transition state in the aqueous cleavage of the Al-O bond of Al(OH)2(H2O)-OSi(OH)3 (a cluster model of a silicate of Al) by water (helped by NH3), 3 further explicit waters, etchant at 1 mol/L, hydrolysis; at this point: Al-O breaks and H transfer; B3LYP-D4/C-PCM; Al–O(leaving group) distance 2.451 Å; imaginary frequency (absolute value) 80 cm-1
reactant complex of the gas-phase ligand exchange Pt(acac)2 + Al(CH3)2Cl → Pt(acac)Cl + Al(acac)(CH3)2, singlet; acac: acetylacetonate; ωB97X-D3(BJ); r_Al–O (bond formed during the reaction) 1.98 Å; MBO of the Al–O bond that forms in the reaction 0.43
intermediate in the gas-phase ligand-exchange reaction Nb(CH₃O)₅ + AlCl₃ → Nb(CH₃O)₄Cl + Al(CH₃O)Cl₂, spin singlet, original and newly formed bonds coexisting; ωB97X-D3(BJ); r_Al–O (bond formed during the reaction) 1.78 Å; MBO of the Al–O bond that forms in the reaction 0.76
first intermediate (INT1) of the AlCl₂(H₂O)-OAl(OH)₂(H₂O) + HF₂⁻ reaction in water (Al–O bond cleavage, cluster model of Al₂O₃), 3 further explicit waters, etchant at 1 mol/L, a path on which the metal first binds the new group; at this point: with the bond whole and a new group other than water on the metal; B3LYP-D4/C-PCM; Al–O(leaving group) distance 1.916 Å; Al-F bond length (entering group) 1.793 Å; ∠(new ligand–central atom–leaving group) 91 °